According to HSE06 hybrid DFT, Sc on Hf's site next to interstitial H in HfO2 (Pca21) (charge -1, spin 1/2, about C1 symmetry, nucleus: Hf with 7 O at 2.05 to 2.22 Å, 4.68 Å from the atom with the most spin) (remark: this charge is never the stable one; the electron may be partly the host's own) has a local spin population from Voronoi analysis of 0.015 electrons, a s-projected spin magnetization within the atom's PAW sphere of 0.001 electrons, a site-projected net spin of p character (PAW sphere) of 0.001 electrons and a d contribution to the site's PAW-sphere spin magnetisation of 0.014 electrons.

According to PBEsol on HSE06 geometries, interstitial Mo in 4H-SiC (P63mc) (4H polytype, charge +2, spin 1, about Cs symmetry, nucleus: Si with 4 C at 1.77 to 2.07 Å and 1 Mo at 2.20 Å, 2.2 Å from the atom with the most spin) (remark: the ground state is unsure) has a local spin population from Voronoi analysis of 0.030 electrons.